La2Rh (#166) ((0001) biaxial strain, ε = -0.8%) was studied in PET-MAD-S 1.6 (machine-learned potential) (remark: without LO-TO splitting), where its highest-frequency Γ mode without LO–TO splitting equals 138 cm-1.
Within r2SCAN meta-GGA, In4Al4PAs7 (#160) (remark: without LO-TO splitting) is found to have a highest-frequency Γ mode without LO–TO splitting of 437 cm-1.
Within PET-MAD-S 1.6 (machine-learned potential), Y3Sc3AuSi2 (#189) (remark: without LO-TO splitting) is found to have a highest-frequency Γ mode without LO–TO splitting of 275 cm-1.
Within SevenNet-l3i5 (machine-learned potential), L12 CrNi3 (Pm-3m) (+2% uniaxial strain along [001], other dimensions held) (remark: without LO-TO splitting) is found to have a highest-frequency Γ mode without LO–TO splitting of 276 cm-1.
Mo3GeSi2 (#123) was studied in PET-MAD-S 1.6 (machine-learned potential) (remark: without LO-TO splitting), where its highest-frequency Γ mode without LO–TO splitting equals 303 cm-1.
Within HSE06 hybrid DFT, HgBeZn2S2Se2 (#3) (under +1.5% shear between [001] and [010]) (remark: without LO-TO splitting) is found to have a highest-frequency Γ mode without LO–TO splitting of 469 cm-1.
HfRhBi (F-43m) was studied in DFT (PBEsol) (remark: without LO-TO splitting), where its highest-frequency Γ mode without LO–TO splitting equals 189 cm-1.
Within MACE-MPA-0 (machine-learned potential), TiIr (#51) (remark: without LO-TO splitting) is found to have a highest-frequency Γ mode without LO–TO splitting of 231 cm-1.
VAu3 (P4/nmm) was studied in MACE-MPA-0 (machine-learned potential) (remark: doubtful: it relaxed to a cell whose proportions differ from the given one's by over 8%; without LO-TO splitting), where its highest-frequency Γ mode without LO–TO splitting equals 177 cm-1.
AgTi5 (P-6m2) was studied in PET-MAD-S 1.6 (machine-learned potential) (remark: without LO-TO splitting), where its highest-frequency Γ mode without LO–TO splitting equals 253 cm-1.
In4Bi (P-3m1) (+0.8% uniaxial strain along [1-100]) was studied in r2SCAN meta-GGA (remark: without LO-TO splitting), where its highest-frequency Γ mode without LO–TO splitting equals 112 cm-1.
Within DFT (PBEsol), Ag2CdSiSe4 (#121) (uniaxial strain ε = -0.5% along [001]) (remark: without LO-TO splitting) is found to have a highest-frequency Γ mode without LO–TO splitting of 398 cm-1.
Within WC, TiAuIn (F-43m) (remark: without LO-TO splitting) is found to have a highest-frequency Γ mode without LO–TO splitting of 202 cm-1.
Within r2SCAN meta-GGA, Sr2AgO2I (#166) (at the lattice parameters of Sr2AgO2Br) (remark: without LO-TO splitting) is found to have a highest-frequency Γ mode without LO–TO splitting of 568 cm-1.
Ga2NP (#156) (at the lattice parameters of Ga2NAs) was studied in PET-OMat-S+D3(BJ) (machine-learned potential) (remark: without LO-TO splitting), where its highest-frequency Γ mode without LO–TO splitting equals 564 cm-1.
Within DFT (PBEsol), MnGa2S4 (#82) (biaxially strained by +3% in the (001) plane, cell otherwise fixed) (remark: without LO-TO splitting) is found to have a highest-frequency Γ mode without LO–TO splitting of 336 cm-1.
Within MACE-MPA-0 (machine-learned potential), ZnCdHg2SeTe3 (#25) (remark: without LO-TO splitting) is found to have a highest-frequency Γ mode without LO–TO splitting of 157 cm-1.
Within DFT (PBEsol), Rh5Zn (#123) ((001) biaxial strain, ε = +2.4%) (remark: without LO-TO splitting) is found to have a highest-frequency Γ mode without LO–TO splitting of 239 cm-1.
Ta4Ge3Sn (#160) was studied in DFT (PBEsol) (remark: without LO-TO splitting), where its highest-frequency Γ mode without LO–TO splitting equals 257 cm-1.
Within DFT (PBEsol), Y2Sc3In2N7 (R3m) (-1.5% biaxial strain in the (0001) plane) (remark: without LO-TO splitting) is found to have a highest-frequency Γ mode without LO–TO splitting of 619 cm-1.
YMg5Pd3Zn3 (#44) was studied in DFT (PBEsol) (remark: without LO-TO splitting), where its highest-frequency Γ mode without LO–TO splitting equals 280 cm-1.
NiO2 (P63mc) (+1.5% biaxial strain in the (0001) plane, other dimensions held) was studied in r²SCAN+D3(BJ) (remark: without LO-TO splitting), where its highest-frequency Γ mode without LO–TO splitting equals 675 cm-1.
Cd2Zn3O5 (#8) (uniaxial strain ε = +2.4% along [100]) was studied in PET-MAD-S 1.6 (machine-learned potential) (remark: without LO-TO splitting), where its highest-frequency Γ mode without LO–TO splitting equals 539 cm-1.
Within r2SCAN meta-GGA, CdZn4Te5 (#156) ((0001) biaxial strain, ε = +2%) (remark: without LO-TO splitting) is found to have a highest-frequency Γ mode without LO–TO splitting of 196 cm-1.